Formula	Symmetry	Functional	V/N [Å3/atom]
Pd2Sn3	P63/mmc	PET-OMat-S (machine-learned potential)	22.2